Calculated properties

Task: estimate the PBE+D3(BJ) result for a neutral tellurium-on-antimony antisite defect (site 1 of 2) in monoclinic ordered BiSbS₁.₅Te₁.₅ (space group No. 8) (30-atom supercell, referenced to the pure elements).
Answer: E_form 1.08 eV

Task: estimate the RPBE result for the (100) surface of HfNi2Si2 (space group I4/mmm) (5.6 Å film) (remark: doubtful: it includes the strain energy of another functional's geometry).
Answer: surface energy σ 2.03 J/m2

Q: What does DFT (PBEsol) give for orthorhombic-I hafnium dioxide(001) surface (15.1 Å thick)?
A: The E_vac − E_CBM is 3.86 eV.
In experiments on HfO2 (phase not stated), the electron affinity is 2.5 eV.

Q: What does PBE+D3(BJ) give for rhombohedral ScAsSe₂Te (space group No. 160) (remark: doubtful: the gap is so narrow that the bands may be inverted)?
A: The reciprocal of the direction-averaged inverse hole effective mass is 0.127 m0.

Task: estimate the PET-OMat-S (machine-learned potential) result for Ga3AlAs3Sb (space group Pmm2).
Answer: bulk modulus B0 56 GPa

Q: What does DFT (r2SCAN) give for a neutral Mn vacancy in ilmenite-type MnNiO3 (space group R-3) (40-atom cell, from the pure elements)?
A: The E_form is 8.54 eV.

Q: What does SevenNet-0 (machine-learned potential) give for monoclinic Mg₂CdIn₂SiO₈ (space group No. 8) (remark: doubtful: the cell and its end members may not have kept one structure)?
A: The enthalpy of mixing ΔH_mix from the Cm end members Cd₃In₂SiO₈ and Mg₃In₂SiO₈ is 7.251 meV atom⁻¹.

Q: What does DFT (r2SCAN) give for ZrTiGe2Si2 (space group P2)?
A: The electronic density of states near the Fermi level (within about 0.4 eV) is 0.344 states/eV per atom.

Q: What does HSE06+D3(BJ)-ATM give for a freestanding sheet of ReWS₄?
A: The calculated bandgap energy is 0.00 eV.

Q: What does DFT (PBE) give for a neutral Te vacancy in SnGeSTe (space group R3m) (28-atom cell)?
A: The calculated widest gap in the density of states around EF is 0.569 eV and the calculated HOMO-LUMO gap is 0.000 eV.

Task: estimate the SevenNet-l3i5 (machine-learned potential) result for NbSiC2 (space group R3m).
Answer: lowest zone-centre optic mode frequency (negative when imaginary) 146.7 cm^-1

Task: estimate the DFT (PBEsol) result for rhombohedral BaTaO₃ (space group No. 166).
Answer: electronic density of states near the Fermi level (within about 0.4 eV) 0.228 states/eV per atom

Task: estimate the DFT (PBEsol) result for orthorhombic VGeO₄(100) surface (space group No. 65) (12.7 Å thick).
Answer: surface energy σ 0.79 J/m2

Task: estimate the DFT (PBE) result for the (0001) surface of α-quartz SiO2 (space group P3121) (7.3 Å film).
Answer: ionisation energy 8.23 eV
When SiO2 (amorphous) is measured, the ionisation energy is 9.4 eV.

Q: What does DFT (r2SCAN) give for triclinic FePtNi (space group No. 1)?
A: The total magnetic moment per atom is 1.42 μB per atom.

Q: What does optB86b-vdW give for calcium incorporated on the potassium sublattice (11-fold site) in hexagonal potassium arsenide (space group No. 194) (5.56% Ca doping) (remark: doubtful: the moment doesn't fit the electron count, so bands are partly filled on this k-mesh)?
A: The calculated HOMO-LUMO gap is 0.000 eV.

Q: What does DFT (PBEsol) give for cubic Mg₃Ru₂(001) surface (space group No. 213) (5.2 Å thick)?
A: The surface energy σ is 1.59 J/m2.

Q: What does DFT-LDA give for monoclinic FeNiSi₂(001) surface (space group No. 4) (13.4 Å thick) (remark: doubtful)?
A: The WF is 4.80 eV.

Task: estimate the DFT (PBEsol) result for CdO (space group F-43m).
Answer: a-axis length 5.066 Å, crystal density 6.559 g/cm3, nearest-neighbor distance averaged over all atoms 2.194 Å and smallest interatomic separation 2.194 Å
Measurements on CdO (rock-salt, Fm-3m) find a density of 8.2 g/cm³.

Task: estimate the PBE+D3(BJ) result for nitrogen incorporated on the oxygen sublattice (site 2 of 4) in orthorhombic CdSn₅O₆ (space group No. 25) (8.33% N doping).
Answer: electronic density of states near the Fermi level (within about 0.4 eV) 0.115 states/eV per atom

Q: What does DFT (PBE) give for orthorhombic ordered NbAs₀.₅P₀.₅(100) surface (space group No. 44) (5.1 Å thick)?
A: The WF is 4.56 eV.

Task: estimate the PET-OMat-S (machine-learned potential) result for the (010) surface of FeB-type TiSi (space group Pnma) (7.3 Å film).
Answer: surface energy σ 1.87 J/m2

Task: estimate the DFT (r2SCAN) result for monoclinic ordered CaAs₂.₅P₀.₅ (space group No. 8).
Answer: formation energy -0.68 eV/atom

Q: What does MACE-MPA-0 (machine-learned potential) give for tetragonal ordered AlSb₀.₅As₀.₅ (space group No. 115)?
A: The isotropic shear modulus μ (Hill approximation) is 28.29 GPa, the VRH-averaged elastic modulus E is 73.39 GPa and the enthalpy of mixing ΔH_mix from the F-43m end members AlSb and AlAs is 35.15 meV atom⁻¹.

Q: What does r2SCAN+rVV10 give for a neutral cadmium-on-tin antisite defect (site 3 of 5) in monoclinic CdSn₅S₆ (space group No. 6) (24-atom supercell, referenced to the pure elements)?
A: The E_form is 0.22 eV.

Q: What does DFT (r2SCAN) give for a neutral arsenic vacancy defect (site 3 of 3) in rhombohedral Al₇P₄As₃ (space group No. 160) (42-atom supercell, referenced to the pure elements) (remark: doubtful: it includes the strain energy of another functional's geometry)?
A: The E_form is 4.58 eV.

Task: estimate the PBE+D3 result for the (110) surface of tetragonal SiS2 (space group I-42d) (12.0 Å film).
Answer: ionisation energy 6.53 eV

Task: estimate the DFT (PBEsol) result for orthorhombic In₅N₂P₃ (space group No. 44).
Answer: average volume per atom 20.8 Å^3/atom

Task: estimate the PET-MAD-S 1.6 (machine-learned potential) result for tin incorporated on the gallium sublattice (site 2 of 3) in monoclinic Ga₃AsP₂ (space group No. 4) (1/12 substitution).
Answer: substitution energy E_sub 1.09 eV

Q: What does DFT (PBEsol) give for a neutral barium vacancy defect in tetragonal Ba₂TiTaO₆ (space group No. 123) (30-atom supercell)?
A: The electronic density of states near the Fermi level (within about 0.4 eV) is 0.132 states/eV per atom.

Q: What does MACE-MPA-0 (machine-learned potential) give for orthorhombic Cs₆Cl₅Br (space group No. 65)?
A: The bulk modulus B0 is 15 GPa.

Q: What does DFT (PBE) give for SiGeN2O (space group P21)?
A: The average volume per atom is 13.3 Å^3/atom.